| compound | space group | system | functional | computed band gap [eV] |
|---|---|---|---|---|
| Li3Ga3As4O12 | P21212 | - | HSE06 | 4.8 |
| Ba4ZrTi3O12 | I4mm | - | HSE06 | 3.5 |
| BiOsSe | P21/c | - | HSE06 | 1.2 |
| Hg8Cd7PdO16 | P21/m | NSP calculation | HSE06 | 1.1 |
| Ba3SrGa2Sb2O12 | P63mc | - | evGW0 | 4.0 |
| CdBe4Te5 | Pmn21 | - | DD-RSH-CAM with spin-orbit coupling | 1.9 |
| Ra3(AsO4)2 | R-3m | - | r²SCAN | 4.7 |
| AlSi2O5F | P-1 | - | HSE06 | 8.1 |